Simulation summary

compound & space group & case & method & remark & result \\
\hline
gaseous SiH3(NEt2)⁺ & - & doublet, cation of: (diethylamino)silane & ωB97X-D3(BJ) & - & Si–H distance (center to ligand) 1.477 Å; Si–N separation 1.828 Å; smallest H–Si–H bond angle 113 deg; maximum H-Si-H angle 115 deg; narrowest H–Si–N angle 104 deg; max. bond angle H-Si-N 105 deg \\
Sb-doped wurtzite GaN with Sb on 8.33% of cation sites & - & stress-free, one quasi-random Ga44Sb4N48 cell, single domain & DFT-r2SCAN & not checked against measurements & C$_{11}$ 299 GPa; C$_{12}$ 112 GPa; C$_{13}$ 99 GPa; C$_{33}$ 349 GPa; C$_{44}$ 86 GPa \\
dissociation of adsorbed CH$_3$CH$_2$CH$_2$ into CH$_3$CH$_2$CH* and H* on Al-terminated RuAl(100) & - & - & rev-vdW-DF2 & not checked against measurements & surface reaction energy ΔE, each adsorbate in its own cell 0.79 eV \\
bulk HfF4 & C2/c & etch reaction HfF4(s) + 3 HBr(g) → HfFBr3(g) + 3 HF(g) & r2SCAN+rVV10 & - & ΔE$_{rxn}$ per atom removed (overall reaction) 3.28 eV \\
displacement of 2 H$_2$O from aqueous [Ni(C$_6$H$_4$O$_2$)(H$_2$O)$_4$] by C$_6$H$_4$O$_2$²⁻ to form [Ni(C$_6$H$_4$O$_2$)$_2$(H$_2$O)$_2$]²⁻ & - & ligand, in any protonation state: catecholate & PBE0-D3(BJ)/SMD//B3LYP-D4 with no outer waters & the same calculation in ωB97M-V/SMD missed its lab check; the method's mean absolute error on like measurements is 8.8 log units; a structure keeps a stray imaginary mode & log10 of the association constant at 25 °C 15.8 \\
ZB InP & - & Sn at an interstitial site (Sn$_{i}$), in the lowest form on its migration path & DFT-HSE06 & a rival form or path lies close; the same calculation in r2SCAN missed its lab check & triply degenerate eigenvalue of the elastic dipole tensor (q = +2, E$_F$ = E$_v$, > 0 for dilatation of the crystal) 15.4 eV \\
diamond cubic Si & - & Fe at an interstitial site (Fe$_{i}$), charge +1, spin 3/2, about C3v symmetry, nucleus: Si with 4 Si at 2.35 to 2.39 Å and 1 Fe at 2.78 Å, 2.78 Å from the atom with the most spin, mean of 3 alike & r2SCAN on HSE06 geometries & - & Voronoi atomic spin population ρ -0.019 electrons \\
LiTaO3 & R3c & LiNbO3-type structure, in biaxial tension in (10-10), equal strains in the plane, free along its normal & DFT-r2SCAN & - & dilatation (V − V$_0$)/V$_0$ at ε$_{biaxial}$ = 0.8% 1.2 %; dilatation (V − V$_0$)/V$_0$ at ε$_{biaxial}$ = 2% 3.0 %; dilatation (V − V$_0$)/V$_0$ at ε$_{biaxial}$ = 4% 6.2 % \\
a-InGaZnO$_4$ at a low density of 5.53 g/cm³ & - & Ga atom (bonded to 5 O; 3.85 Å from the defect) at interstitial H (charge +1; as a hydroxyl; nearest metals Ga at 2.4 Å, In at 2.7 Å, Ga at 2.8 Å, Zn at 2.9 Å and In at 3.5 Å) & DFT-r2SCAN & not checked against measurements; a learned potential made the glass; without the cell's charged background, about 0.2 eV higher per unit of positive charge; with the core hole its sign may differ & initial-state Ga 1s core-level binding energy shift relative to the Ga average in the defect-free film -0.59 eV; initial-state Ga 1s core-level shift (CLS) from the same atom's binding energy in the pristine structure -0.43 eV \\
amorphous SiO2 with 4.1 OH per nm² & - & (cyclopentadienyl)tris(dimethylamido)hafnium adsorbed on a full inhibitor layer of (dimethylamino)trimethylsilane (bound by SiMe3(NMe2) + H* → SiC3H9* + C2H7N; 2.8 per nm²), less one molecule per cell,, 1.45 nm² cell & transition-state theory on HSE06-D3(BJ)//r2SCAN+rVV10 & not checked against measurements; one patch of a glass that a learned potential made; the slab has a lower form; with estimated vibrations & Arrhenius activation energy of molecular desorption at 250 °C 0.71 eV; base-10 logarithm of the rate constant for desorption of the intact molecule in s⁻¹ at 150 °C 10.6; base-10 logarithm of the rate constant for desorption of the intact molecule in s⁻¹ at 250 °C 12.2 \\
hydroxylated monoclinic HfO2(-111), with 2.3 terminal OH and 2.3 bridging OH per nm² & - & Zn atom (in C2H5Zn; bonded to C, and to 2 O of the surface) of the adsorbed product of the step O-H* + ZnEt2 → O-ZnEt* + C2H6, coverage 0.76 per nm² & PBEsol ΔSCF on r2SCAN+rVV10 geometries & its lab check passed, but had no case like this; its calibration, in a metal, may not carry over; the product may have lower forms & zinc 2p3/2 ionisation energy referred to the adsorbate-free surface's vacuum level after calibration against a single measured line 1026.75 eV \\
surface-bound SiI$_4$ on silicon-terminated NiSi$_2$(111) & - & - & rev-vdW-DF2 & this method missed its lab check on binding energies; an adsorbate has partly split & Gibbs free energy change on adsorption (harmonic) at 200 °C and 10 Pa 0.29 eV; Gibbs free energy change on adsorption (harmonic) at 300 °C and 10 Pa 0.54 eV; Gibbs free energy change on adsorption (harmonic) at 400 °C and 10 Pa 0.78 eV \\
zinc-blende GeSi & - & Zr atom occupying a Ge lattice site (Zr$_{Ge}$) & DFT-HSE06 & - & sole stable charge state 0.00 e \\
gas-phase dissociation Zr(NEt2)⁻ → Zr + NEt2⁻ & - & - & ωB97M-V//ωB97X-D3(BJ) & not checked against measurements; an atom's spin-orbit lowering may be too small & 0 K dissociation energy 3.15 eV \\
the (11-26)[1-100] symmetric tilt grain boundary in hcp Ru & - & - & DFT-r2SCAN & - & minimum Ru-Ru distance 2.44 Å \\
WSe$_2$ multilayer (N = 4) with the atomic-plane sequence AbA CaC AbA BcB & - & sites lettered from the bottom, anions in capitals & DFT (LDA) & not checked against measurements & fixed lattice constant (a = a$_{monolayer}$) 3.252 Å; electrostatic potential offset between vacuum plateaus (top minus bottom) -65.5 mV; perpendicular 2D polarization P$_⊥$ (positive from bottom to top) -0.580 pC/m \\
anatase TiO2 & I41/amd & Cu on Ti's site, charge -2, spin 1/2, about C2v symmetry, nucleus: Ti with 6 O at 1.85 to 2.01 Å, 3.72 Å from the atom with the most spin, mean of 2 alike & DFT-HSE06 & hardly checked against measurements for such a metal & A$_{iso}$(⁴⁷Ti) -0.71 MHz; ⁴⁷Ti anisotropic hyperfine coupling b (A∥ = a + 2b) -0.29 MHz \\
the gas-phase reaction WCl5 + cyclo[OSiH2OSiH2OSiH2] → W(OSiH2OSiH2OSiH2Cl)Cl4 & - & second reactant: a molecular model of a siloxane ring of three Si; surface modeled: silica & transition-state theory with Eckart tunneling on ωB97M-V//ωB97X-D3(BJ) & not checked against measurements; strong spin-orbit coupling is left out & log10 k$_{HPL}$ at 100 °C (k in cm³/molecule/s) -20.1; log10 k$_{HPL}$ at 200 °C (k in cm³/molecule/s) -19.0; log10 k$_{HPL}$ at 300 °C (k in cm³/molecule/s) -18.2; log10 k$_{HPL}$ at 400 °C (k in cm³/molecule/s) -17.7 \\
a-InGaO (In:Ga = 1:1) & - & In atom (bonded to 6 O and 1 H; to 6 O without the defect; 2.30 Å from the defect) at interstitial H (charge -1; as H on metal; nearest metals Ga at 1.7 Å, Ga at 2.2 Å, In at 2.3 Å, In at 2.9 Å and Ga at 3.1 Å) & DFT-r2SCAN & such values missed their lab check, which had only other elements; a learned potential made the glass; usually not the lowest form at this charge; includes a lasting rearrangement of the glass & ¹¹⁵In quadrupole coupling C_Q (eQV_zz/h) -185 MHz; electric-field-gradient (EFG) asymmetry η 0.37 \\
gaseous GaMe2(CF3) & - & name: dimethyl(trifluoromethyl)gallium & ωB97M-V//ωB97X-D3(BJ) & - & cation energy change on optimisation from the neutral molecule's geometry -1.38 eV \\
HI/W(110) adsorption system & - & - & detailed balance with unit sticking on r2SCAN+rVV10//rev-vdW-DF2 & the same calculation in rev-vdW-DF2 missed its lab check on binding energies & log10(k$_d$/s⁻¹) for desorption at 200 °C 5.0; log10(k$_d$/s⁻¹) for desorption at 300 °C 6.7; log10(k$_d$/s⁻¹) for desorption at 400 °C 7.9 \\
amorphous In-Ga-Zn-O (In:Ga:Zn = 2:1:1) & - & In atom (bonded to 5 O; 3.42 Å from the defect) at interstitial H (charge +1; as a hydroxyl; nearest metals Ga at 2.5 Å, In at 2.6 Å, In at 2.6 Å, Zn at 2.8 Å and In at 2.9 Å) & HSE06 on r2SCAN geometries & such values missed their lab check, which had only other elements; a learned potential made the glass & ¹¹⁵In quadrupole coupling C_Q (eQV_zz/h) -188 MHz \\
clean a-Al$_2$O$_3$ surface & - & reaction aniline → NHPh* + H* (by N-H scission), 1.11 nm² cell & ωB97M-V//r2SCAN+rVV10 & r2SCAN+rVV10 missed its lab check on barriers; one patch of a glass that a learned potential made & E$_{TS}$ − E$_{IS}$, with the adsorbed state as initial state (IS) 1.12 eV; TS energy relative to separated reactants -0.76 eV \\
H2 adsorbed on bare Co(0001) & - & coverage 1.19 per nm², intact & vdW-DF2 & partly dissociated, with a bond stretched by over 18%; at best metastable, as a reacted form is lower in r2SCAN+rVV10 & shortest H-Co bond length between adsorbate and surface 1.79 Å \\